Calculated properties

Compound & Space group & Case & measured & Method & Remark & Result \\
\hline
indium gallium aluminum nitride InGaAl2N4 & I-42m & neutral vacancy on the Al sublattice (V_Al), 32-atom host supercell, chemical potentials taken from the elemental phases & - & r²SCAN & - & formation energy 9.4 eV \\
MgVI4 & P2/m & - & - & r²SCAN+D3(BJ) & - & m_h* (harmonic average over directions) 2.478 m_0; maximum site-projected spin moment 2.794 Bohr magnetons \\
L12 Pd3Ti & Pm-3m & substitutional Li on the Pd site (Li_Pd), substituted fraction x = 1/24 & - & HSE06 & - & energy of substitution 1.3 eV \\
GePb3Te12 & I4/mmm & - & - & PET-MAD-S 1.6 (machine-learned potential) & doubtful: the cell and its end members may not have kept one structure & mixing energy relative to PbTe3 and GeTe3 in the P4/mmm structure 2.012 meV per atom \\
Sc3TaCo4 intermetallic & P4/mmm & neutral Ta-on-Co antisite defect (Ta_Co) (8-fold site), calculated in a cell of 32 atoms & - & PBEsol & - & mean density of states in a window of roughly ±0.4 eV centred on E_F 0.844 states/eV per atom; spin polarization ratio near the Fermi energy 2.25 %; total spin magnetic moment of the cell 6.257 Bohr magnetons; maximum site-projected spin moment 0.819 Bohr magnetons \\
BiPTi2 & P6_3/mmc & neutral Bi-on-P antisite defect (Bi_P), calculated in a cell of 32 atoms & - & r²SCAN & - & average outward breathing displacement of the defect's nearest neighbours 0.259 Å; maximum atomic displacement in the host lattice 0.260 Å \\
SrPdIn2Ga2 & Cmc21 & - & - & SOGGA11 & - & cell volume per atom 24 Å3/atom \\
MgHg2ZnSe4 & I-42m & - & - & PET-OMat-S (machine-learned potential) & - & θ_D^el 186.6 K \\
Au5Cu6Zn intermetallic & Immm & substitutional Ga on the Au site (Ga_Au) (site 2 of 3), substituted fraction x = 1/15 & - & r²SCAN & - & energy of substitution -0.1 eV \\
Ru4Rh3Co5 intermetallic & P3m1 & substitutional Pt on the Rh site (Pt_Rh) (site 1 of 3), doped with 8.33% platinum & - & r²SCAN+rVV10 & - & mean density of states in a window of roughly ±0.4 eV centred on E_F 1.024 states/eV per atom; spin polarization ratio near the Fermi energy -9.99 %; total spin magnetic moment of the cell 41.4 Bohr magnetons; maximum site-projected spin moment 2.081 Bohr magnetons \\
rubidium manganese oxide RbMnO4 & Pnma & (001) surface plane, thickness t = 3.8 Å & - & HSE06 & - & nearest-neighbor distance averaged over all atoms 1.809 Å; slab thickness d between the centres of the outermost atoms 2.652 Å; min. internuclear distance 1.574 Å \\
GeO2 & C2/m & - & GeO2 (rutile, P42/mnm): band gap 4.68 eV & HSE06 & - & calculated lowest direct band-gap energy E_dir 4.444 eV \\